Computed values

Compound, Symmetry, System, Functional, Result
Sn3Br2I4, P-3m1, "substitutional selenium on the bromine site, 12.5% Se doping", r2SCAN+rVV10, unit-cell parameter a 4.387 Å; c 20.48 Å; mean distance between the dopant and its 3 nearest neighbours 2.801 Å; atomic volume change ΔΩ/Ω0 -1.334 %
Y3Sc2InN6, P4mm, "neutral yttrium on the indium site, 48-atom supercell", r²SCAN, calculated max. energy gap near EF 0.629 eV; calculated E_LUMO − E_HOMO 0.629 eV